{"formula": "PtSnSe", "sg": "Pca21", "xc": "r2SCAN", "√⟨u²⟩ per Cartesian component for Pt at 298 K [Å]": 0.065, "√⟨u²⟩ per Cartesian component for Sn at 298 K [Å]": 0.071, "√⟨u²⟩ per Cartesian component for Se at 298 K [Å]": 0.070}
{"formula": "strontium copper scandium selenide (SrCuScSe₃)", "sg": "P2₁/m, #11", "case": "valence-band holes", "xc": "r2SCAN + spin-orbit coupling", "remark": "The undoped crystal's own electrons and holes change the coefficient by 10 μV/K or more up to 10¹⁸ per cm³ at 600 K and up to 10¹⁹ at 900 K, and the second set's often at heavier doping and lower temperature too. Those values, of which some even have their sign reversed, hang on the gap, and on giving electrons and holes the same relaxation time. r2SCAN usually makes a gap too narrow. HSE06 gives these bands a gap of 1.27 eV", "Seebeck coefficient S at T = 900 K and doping concentration 1e+18 cm⁻³ [μV K⁻¹]": -69, "Seebeck coefficient S at T = 900 K and doping concentration 1e+19 cm⁻³ [μV K⁻¹]": 278, "Seebeck coefficient S at T = 900 K and doping concentration 1e+20 cm⁻³ [μV K⁻¹]": 276, "Seebeck coefficient S at T = 900 K and doping concentration 1e+21 cm⁻³ [μV K⁻¹]": 87}
{"formula": "NaH2AsO4·H2O", "sg": "P21/m", "xc": "r2SCAN+rVV10 and r2SCAN", "α_e": 2.78, "E_b (electron polaron) [meV]": 184, "electron polaron effective mass [m_0]": 0.97, "Fröhlich coupling constant α for holes": 10.7, "average energy of the polar longitudinal-optic modes [meV]": 64}
{"formula": "Fe6GaSi", "sg": "P4/mmm", "xc": "r2SCAN", "remark": "without LO-TO splitting", "highest Γ-point phonon frequency [1/cm]": 343}
{"formula": "scandium tin oxide (Sc₃SnO)", "sg": "P4/mbm, #127", "xc": "r2SCAN", "mean phonon frequency ⟨ω⟩ for Sc atoms [1/cm]": 205, "mean phonon frequency ⟨ω⟩ for Sn atoms [1/cm]": 121, "mean phonon frequency ⟨ω⟩ for O atoms [1/cm]": 346}
{"formula": "SrCaMgSbAs", "sg": "Cmc2₁, #36", "xc": "HSE06", "electronic part of the relative permittivity (ε_el)": 8.26, "optical index n": 2.87, "birefringence": 0.052, "optical reflectivity at photon energies below E_g": 0.234, "electronic contribution to the polarizability [Å³ per formula unit]": 24.1}
{"formula": "calcium silver germanide (CaAg₂Ge₂)", "sg": "I4/mmm, #139", "xc": "r2SCAN", "electrical resistivity at 300 K [uOhm cm]": 12}
{"formula": "rock-salt CdS", "sg": "Fm-3m", "case": "S 2p core level, reference: 2H-TaS2, in space group 194", "xc": "r2SCAN", "binding energy with respect to the top of the valence band [eV]": 160.29, "ΔBE [eV]": -0.52, "initial-state BE shift [eV]": -0.83, "final-state part of the XPS binding energy shift [eV]": 0.30}
{"formula": "C₃H₉Cl₃GaOP", "sg": "Cc, #9", "xc": "r2SCAN+rVV10 and r2SCAN", "remark": "signs depend on the cell's orientation", "piezoelectric modulus e31 [C m⁻²]": -0.02, "piezoelectric modulus e32 [C m⁻²]": -0.05, "piezoelectric modulus e33 [C m⁻²]": -0.18, "piezoelectric modulus e35 [C m⁻²]": 0.07}
{"formula": "TiOBr (titanium oxybromide)", "sg": "Pmmn, #59", "case": "at T = 600 K", "xc": "r2SCAN+U+rVV10", "median v_g of heat-carrying phonons along the direction of lowest κ [km s⁻¹]": 1.6, "κ-weighted median phonon lifetime for transport along the least conductive direction [ps]": 27}
{"formula": "zinc platinum oxide (Zn₂Pt₃O₈)", "sg": "C2/m, #12", "xc": "HSE06", "electronic part of the relative permittivity (ε_el)": 5.55, "optical index n": 2.35, "birefringence": 0.496, "optical reflectivity at photon energies below E_g": 0.163, "electronic contribution to the polarizability [Å³ per formula unit]": 21.6}
{"formula": "silver tin phosphide (Ag₄SnP₁₀)", "sg": "R3m, #160", "case": "conduction electrons", "xc": "r2SCAN + spin-orbit coupling", "remark": "The undoped crystal's own electrons and holes change the coefficient by 10 μV/K or more up to 10¹⁹ per cm³ at 300 K, up to 10²⁰ at 600 K and up to 10²⁰ at 900 K, and the second set's often at heavier doping and lower temperature too. Those values, of which some even have their sign reversed, hang on the overlap, and on giving electrons and holes the same relaxation time. r2SCAN can close a real gap. HSE06 gives these bands no gap", "Seebeck coefficient S at T = 900 K and doping concentration 1e+18 cm⁻³ [μV K⁻¹]": -12, "Seebeck coefficient S at T = 900 K and doping concentration 1e+19 cm⁻³ [μV K⁻¹]": -17, "Seebeck coefficient S at T = 900 K and doping concentration 1e+20 cm⁻³ [μV K⁻¹]": -60, "Seebeck coefficient S at T = 900 K and doping concentration 1e+21 cm⁻³ [μV K⁻¹]": -66}
{"formula": "Li(H₂SeO₃)(HSeO₃) (lithium trihydrogen selenite)", "sg": "Pc, #7", "case": "conduction electrons", "xc": "HSE06 + spin-orbit coupling", "largest ratio of power factor to scattering time at 300 K [×10¹⁰ W/(m K² s)]": 6.8, "largest ratio of power factor to scattering time at 600 K [×10¹⁰ W/(m K² s)]": 16, "largest ratio of power factor to scattering time at 900 K [×10¹⁰ W/(m K² s)]": 21}
{"formula": "scandium indium oxide (Sc₄In₂O₉)", "sg": "P3̄c1, #165", "case": "at T = 600 K", "xc": "r2SCAN", "median mean free path of heat carriers [nm]": 37, "median speed of heat-carrying phonons [km s⁻¹]": 3.6, "median lifetime of heat-carrying phonons [ps]": 8.8}
{"formula": "Cs₄KLiFe₂F₁₂", "sg": "R3̄m, #166", "xc": "r2SCAN+U", "calculated electronic band gap [eV]": 4.0}
{"formula": "Tl2Mn2O7", "sg": "Fd-3m", "xc": "r2SCAN+U", "√⟨u²⟩ per Cartesian component for Tl at 0 K [Å]": 0.033, "√⟨u²⟩ per Cartesian component for Mn at 0 K [Å]": 0.034, "√⟨u²⟩ per Cartesian component for O at 0 K [Å]": 0.055}